Computed values

Calculations on EuNd$_{4}$Co$_{10}$As$_{10}$ (I4/mmm) with PBE+U yield a cell length a of 4.047 Å and a c-axis length of 51.68 Å.
With GGA-PBE, we obtain for gray antimony (Sb) (-1.2% biaxial strain in the (0001) plane) (remark: doubtful: the k-mesh, or the interpolation on it, may be too coarse) a D(E) averaged from about 0.2 eV below to about 0.2 eV above E$_{F}$ of 0.119 states/eV per atom.
Calculations on ordered In$_{0.5}$GaAl$_{0.5}$O$_{3}$ (Cm) (at 9 GPa) with GGA-PBE yield a cell length a of 11.04 Å, a cell length b of 3.031 Å, a c-axis length of 6.488 Å, a mass density of 6.000 g/cc, a mean NN distance of 1.901 Å and a minimum first-shell distance around O of 1.804 Å.
With GGA-PBEsol, we obtain for rutile NbO$_{2}$ an elastic stiffness constant C$_{33}$ of 366.5 GPa and an elastic stiffness constant C$_{44}$ of 92.19 GPa.
Calculations on Ga2AlAsSb2 (P3m1) (+0.5% biaxial strain in the (0001) plane) with SevenNet-l3i5 (machine-learned potential) (remark: without LO-TO splitting) yield a highest-frequency Γ mode without LO–TO splitting of 314 cm^-1.
Calculations on CoPtSi2Ge2 (R-3m) with GGA-PBEsol yield a mass density of 8.335 g/cc, a mean NN distance of 2.369 Å, a cell length a of 3.921 Å, a c-axis length of 20.45 Å and an average distance from the Pt site to its 8 nearest neighbors of 2.559 Å.
With EAM (force field), we obtain for Pd$_{2}$Au (Immm) (+4.5% shear strain between [100] and [010]) a wavenumber of the lowest-lying optical phonon at the Brillouin zone centre (negative if imaginary) of 85.40 cm^-1.
Calculations on TeCl$_{2}$ (P4$_{2}$/mnm) with r2SCAN+D3(BJ) (remark: doubtful) yield a directional harmonic mean hole mass ⟨1/m$_{h}$*⟩⁻¹ of 1.914 m₀.
With EAM (force field), we obtain for Fe5Co2 (C2/m) a wavenumber of the lowest-lying optical phonon at the Brillouin zone centre (negative if imaginary) of 145.7 cm^-1.
With LDA, we obtain for ordered In$_{0.25}$Ga$_{0.75}$Te (P3m1) (remark: doubtful: it includes the strain energy of another functional's geometry) an E$_{f}$ of -0.31 eV per atom.
With RPBE, we obtain for Pt3PdGe4 (Pm) (-1% uniaxial strain along [010]) a D(E) averaged from about 0.2 eV below to about 0.2 eV above E$_{F}$ of 0.258 states/eV per atom.
With GGA-PBE, we obtain for ordered In$_{0.5}$Ga$_{0.5}$Sb$_{0.5}$As$_{0.5}$ (R3m) an average volume per atom of 29.8 Å3/atom.
Calculations on Sb$_{2}$AsPO$_{10}$ (C2) with GLLB-SC yield a calculated bandgap of 4.38 eV.
With r²SCAN, we obtain for ordered Ge$_{0.25}$Si$_{0.75}$ (R3m) (+1% biaxial strain in the (0001) plane) a wavenumber of the lowest-lying optical phonon at the Brillouin zone centre (negative if imaginary) of 101.0 cm^-1.
With GGA-PBEsol, we obtain for HfSnSi$_{2}$O$_{8}$ (I$\bar{4}$m2) (-3.6% biaxial strain in the (001) plane) a strain energy of 35.88 meV/atom and an average of the two in-plane principal stresses (tension taken as positive) of -15.69 GPa.
Calculations on CdZn4Te5 (I-4m2) with Stillinger-Weber (force field) yield an average volume per atom of 29.4 Å3/atom.
With GGA-PBE, we obtain for IrNiSi$_{2}$ (Pm) an average volume per atom of 13.6 Å3/atom.
Calculations on HfPtS4 (P2/m) (+1.6% biaxial strain in the (001) plane) with GGA-PBEsol (remark: doubtful: the k-points may have missed a band edge, or a crossing of bands) yield a m$_{e}$* of 0.45 m₀.
With HSE06@PBE, we obtain for ordered Cd$_{0.5}$Zn$_{0.5}$S (P3m1) (+1% biaxial strain in the (0001) plane) a calculated E$_{g}$^dir of 2.377 eV.
Calculations on MnP-type NiSi (Pnma) (+2% biaxial strain in the (001) plane) with GGA-PBE yield a maximum first-shell bond length around silicon of 2.722 Å and a perpendicular strain ε$_{⊥}$ along the (001) normal of -1.769 %.
With GGA-PBE, we obtain for AgHg2InSe4 (Cm) an average volume per atom of 29.9 Å3/atom.
With PET-OMAD-S (machine-learned potential), we obtain for ordered TiSe$_{0.5}$Te$_{1.5}$ (P2$_{1}$/m) (remark: doubtful: it includes the strain energy of another functional's geometry) an E$_{f}$ of -0.81 eV per atom.
Calculations on Sc$_{2}$CuS$_{3}$Se (P$\bar{6}$m2) (+0.75% uniaxial strain along [11-20]) with LDA yield a total magnetic moment per atom of 0.05 μB per atom.
Calculations on ordered Ge$_{2.5}$Si$_{0.5}$N$_{4}$ (Pm) (-3.6% biaxial strain in the (001) plane, other dimensions held) with r²SCAN yield a calculated bandgap of 3.62 eV.